NiInTiSe3 (space group P21/m) was studied in r2SCAN, where its stiffness matrix element C11 equals 40.8 GPa, its stiffness matrix element C12 equals 21.4 GPa, its stiffness matrix element C13 equals 29.2 GPa, its stiffness matrix element C22 equals 93.5 GPa, its stiffness matrix element C23 equals 24.6 GPa and its stiffness matrix element C33 equals 67.3 GPa.
Within r2SCAN, CaYbC2Br (space group P-1) is found to have a magnitude of C_Q(Br) of 24.7 MHz and a highest-frequency Br NQR line of 13.2 MHz.
CuSeO4·H2O (space group P-1) was studied in r2SCAN+U, where its magnetization equals 0.12 T.
Within r2SCAN, YIrAl4 (space group Cmcm) is found to have a Drude plasma energy ħΩ_p of 4.52 eV, a v_F,rms of 7.16 ×10⁵ m/s, a product of resistivity and mean free path of 18.0 ×10⁻¹⁶ Ω m², a smallest principal plasma frequency of 2.71 eV, a maximum plasma frequency of 5.60 eV and an electrical resistivity times electron mean free path (ρ·λ) for transport along the best axis of 11.5 ×10⁻¹⁶ Ω m².
SrCu2Se2 (space group P-3m1) was studied in r2SCAN (remark: elastically unstable), where its volumetric mass density equals 5.88 g cm⁻³.
LaPrI6 (space group Amm2) was studied in r2SCAN+rVV10 shifted to the HSE06 gap (remark: 4f levels left out), where its photon energy at which the direct absorption coefficient reaches 1 μm⁻¹ equals 3.30 eV, its computed offset of the absorption onset above the band gap equals 0.73 eV, its photon energy at which the direct absorption coefficient reaches 10 μm⁻¹ equals 3.67 eV, its linear absorption coefficient (direct transitions, 589 nm) equals 0.00 per μm and its maximum theoretical PV efficiency for a 0.5-micrometer-thick absorber (direct absorption only) equals 3.1 %.
Within r2SCAN, YMgGa (space group P-62m) is found to have a Re(ε) at 633 nm of -2.6 and an ε_2 at 633 nm of 28.
Within r2SCAN, Co12Ni17 (space group I-43m) is found to have a DOS at E_F of 0.79 per eV per atom.
Within r2SCAN+rVV10, La2SnBi4 (space group I4/mmm) is found to have an EFG V_zz (La) of 4.44 ×10²¹ V/m², an asymmetry parameter η of the La EFG tensor of 0.45, a magnitude of C_Q(La) of 22.1 MHz, a highest-frequency La NQR line of 4.64 MHz, an EFG V_zz (Sn) of 14.3 ×10²¹ V/m² and an asymmetry parameter η of the Sn EFG tensor of 0.00.
Cs3NaU3Se8 (space group R-3m) was studied in HSE06, where its computed E_g (direct) equals 2.32 eV.
Within r2SCAN, LaNi2Ga (space group R-3m) is found to have a B_0 of 92 GPa.
Within r2SCAN+rVV10, C28H32N6 (space group P-1) is found to have a Bader volume averaged over C sites of 9.7 Å^3, a Bader volume averaged over H sites of 6.9 Å^3 and a Bader volume averaged over N sites of 14.8 Å^3.
Mg2Zn3Si (space group R-3m) was studied in r2SCAN, where its atomic volume equals 16.3 Å³ per atom.
LaRhPdSn2 (space group P4/nmm) was studied in r2SCAN, where its interband ε_2 at 3 eV equals 9.9 and its interband ε_2 at 5 eV equals 7.3.
Rb3Ac3NpS8 (space group R-3m) was studied in r2SCAN+rVV10, where its shortest Np–S bond length equals 2.74 Å, its shortest Ac–S bond length equals 2.97 Å and its shortest Rb–S bond length equals 3.37 Å.
Nb3V3Rh2 (space group R32) was studied in r2SCAN, where its CIELAB lightness L* equals 87, its CIE a* equals -2, its b* (CIELAB color) equals 5 and its CIE 1976 a,b chroma equals 5.
Within r2SCAN, V6CuAl5 (space group Immm) is found to have a (ρλ)_max (worst transport axis) of 35.5 ×10⁻¹⁶ Ω m².
AuSbO4 (space group Cc) was studied in r2SCAN, where its E_f equals -0.81 eV atom⁻¹.
Within r2SCAN, yavapaiite-type BaGe(PO4)2 is found to have a magnitude of C_Q(Ge) of 12.5 MHz, a highest-frequency Ge NQR line of 2.03 MHz, an EFG V_zz (P) of -2.65 ×10²¹ V/m² and an asymmetry parameter η of the P EFG tensor of 0.07.
Within r2SCAN+rVV10, C12H12Br6N6Re (space group P-1) is found to have a hole effective mass at 2° from [011] of 27 m0.
Within r2SCAN+U, Y3VO6 (space group R-3) is found to have a pressure coefficient of the band gap dE_g/dP of 2.4 meV/GPa, a computed hydrostatic deformation potential of the gap (dE_g/dlnV) of -0.39 eV, a computed direct band gap deformation potential ∂E_g,dir/∂ln V of -0.49 eV, a volume dependence of the magnetic moment, ∂ln m/∂ln V of 0.11 and an incompressibility K of 158 GPa.
In2TeO6 (space group Pnnm) was studied in r2SCAN, where its CBM effective mass equals 0.31 m0.
Within r2SCAN+U, CuF2 (space group Pbca) is found to have an EFG V_zz (Cu) of -20.9 ×10²¹ V/m², an asymmetry parameter η of the Cu EFG tensor of 0.06, a magnitude of C_Q(Cu) of 111 MHz, a highest-frequency Cu NQR line of 55.5 MHz, an EFG V_zz (F) of 10.7 ×10²¹ V/m² and an asymmetry parameter η of the F EFG tensor of 0.82.
Fe6NiPt12 (space group R-3) was studied in r2SCAN, where its size of the spin moment per iron atom with spin-orbit interaction included equals 3.37 μ_B, its size of the spin moment per nickel atom with spin-orbit interaction included equals 0.90 μ_B, its size of the spin moment per platinum atom with spin-orbit interaction included equals 0.38 μ_B and its total spin magnetic moment with spin-orbit coupling equals 24.85 μB per formula unit.